First-principles data

gas-phase reaction TaCl4(SMe) → TaCl4 + SMe | a collision-limit estimate on r2SCAN-D4//PBE0-D3(BJ) (remark: not checked against measurements) | log10 k∞ (s⁻¹), upper bound, 200 °C: -10.7 | log10 k∞ (s⁻¹), upper bound, 300 °C: -5.6 | log10 k∞ (s⁻¹), upper bound, 400 °C: -2.0
the gas-phase reaction Co(CO)2(NO)(SMe2) → Co(CO)2(NO) + Me2S | ωB97M(2)//PBE0-D3(BJ) (remark: this method missed its lab check) | bond-breaking enthalpy at 298 K: 173.8 kJ/mol